Q: What does r²SCAN+rVV10 give for a Cs (100) [Im-3m]/PtGe2 (101) [Pnnm] stack?
A: The work of separation is 1.13 J/m², the shortest distance across is 3.46 Å and the contact potential is -2.75 eV.

Q: What does r²SCAN+rVV10 give for a KZnF3 (110) [Pm-3m]/BaSnO3 (110) [Pm-3m] stack, fit 2?
A: The work of separation is 2.28 J/m², the shortest distance across is 1.91 Å and the interface dipole is 0.316 eV.

Q: What does r²SCAN+rVV10 give for a TaB2 (10-11) [P6/mmm]/CdF2 (110) [Fm-3m] stack (remark: this method failed a lab check: work of separation)?
A: The work of separation is 1.37 J/m².

Q: What does r²SCAN+rVV10 give for P-3m1 MgCl2(0001) on Pnma GeS(100)?
A: The work of separation is 0.216 J/m², the shortest distance across is 3.48 Å and the interface dipole is -0.111 eV.

Q: What does r²SCAN+rVV10 give for P-3m1 TiSe2(0001) on R-3c Al2O3(0001) (remark: this method failed a lab check: work of separation)?
A: The work of separation is 0.449 J/m².

Task: estimate the r²SCAN+rVV10 result for a LaAlO3 (11-20) [R-3c]/Y2O3 (110) [Ia-3] stack.
Answer: work of separation 1.54 J/m², shortest distance across 2.19 Å and interface dipole 1.88 eV

Task: estimate the r²SCAN+rVV10 result for a BaO (100) [Fm-3m]/YScO3 (001) [Pnma] stack, fit 3.
Answer: work of separation 0.929 J/m², shortest distance across 2.12 Å and interface dipole -2.00 eV

Q: What does r²SCAN+rVV10 give for a CdF2 (110) [Fm-3m]/AuBr (001) [P4_2/ncm] stack?
A: The work of separation is 0.281 J/m², the shortest distance across is 2.89 Å and the interface dipole is 0.204 eV.

Q: What does r²SCAN+rVV10 give for P42/mnm MgTa2O6(100) on F-43m GaN(110)?
A: The work of separation is 3.30 J/m², the shortest distance across is 1.86 Å and the interface dipole is 0.721 eV.

Q: What does r²SCAN+rVV10 give for a NaCl (100) [Fm-3m]/KMgH3 (110) [Pm-3m] stack, fit 2?
A: The work of separation is 0.348 J/m², the shortest distance across is 2.25 Å and the interface dipole is -0.336 eV.

Q: What does r²SCAN+rVV10 give for the interface between Ta (110) and NaTaO3 (120) (remark: this method failed a lab check: a work of adhesion's change between two substrates)?
A: The work of separation is 1.97 J/m², the work of adhesion (at most twice the metal's surface energy) is 1.97 J/m² and the contact angle is 108 degrees.

Q: What does r²SCAN+rVV10 give for a CaWO4 (112) [I4_1/a]/LaVO4 (001) [P2_1/c] stack?
A: The work of separation is 0.906 J/m², the shortest distance across is 2.26 Å and the interface dipole is 0.370 eV.